tetragonal (P42/nmc) ZrO2 with La on 6.25% of the cation sites, Si on 3.12% of the cation sites and compensating vacancies on 1.56% of the O sites (stress-free, one quasi-random Zr29La2SiO63 cell) was studied in LDA (remark: the same calculation in r2SCAN+rVV10 missed its lab check), where its mean static permittivity (at fixed strain) equals 33.2, its lowest principal static permittivity (at fixed strain) equals 23.4, its middle principal static permittivity (at fixed strain) equals 37.6 and its highest principal static permittivity (at fixed strain) equals 38.6.